{"compound": "Ga7P3As3Sb", "space_group": "R3m, No. 160", "system": "uniaxial strain ε = -1.2% along [0001]", "method": "r²SCANh", "calculated VBM–CBM gap [eV]": 0.71}
{"compound": "InAl2AsSb2", "space_group": "P3m1, No. 156", "method": "MS2", "calculated VBM–CBM gap [eV]": 0.20}
{"compound": "CoAuBi3", "space_group": "P21/m, No. 11", "method": "rev-vdW-DF2", "calculated VBM–CBM gap [eV]": 0.00}
{"compound": "strontium orthogermanate", "space_group": "P21/m, No. 11", "method": "RS-DDH", "calculated VBM–CBM gap [eV]": 6.74}
{"compound": "Hf2P2Se", "space_group": "P-3m1, No. 164", "method": "TASK", "calculated VBM–CBM gap [eV]": 0.74}
{"compound": "Ta3ZrW2", "space_group": "P4/mmm, No. 123", "method": "DFT-HSE06", "calculated VBM–CBM gap [eV]": 0.00}
{"compound": "Pb3Zr2SnO9", "space_group": "P3m1, No. 156", "method": "M06-SX", "calculated VBM–CBM gap [eV]": 4.48}
{"compound": "GeSi4C", "space_group": "Cm", "method": "DFT-HSE06", "calculated VBM–CBM gap [eV]": 0.00}
{"compound": "Pb3Ge2Se2Te3", "space_group": "R3m, No. 160", "system": "lattice parameters set to Pb3Sn2Se2Te3 values", "method": "DFT-r2SCAN", "calculated VBM–CBM gap [eV]": 1.02}
{"compound": "BSe", "space_group": "Fmm2", "method": "vdW-DF3-opt1", "calculated VBM–CBM gap [eV]": 1.78}
{"compound": "bismuth selenochloride", "space_group": "R3m, No. 160", "method": "DD-PBE0", "calculated VBM–CBM gap [eV]": 1.95}
{"compound": "B1 cadmium sulfide", "method": "r²SCAN+SOC", "calculated VBM–CBM gap [eV]": 0.74, "experiment": "CdS (phase not stated): band gap 2.4 eV (bulk macrocrystals)"}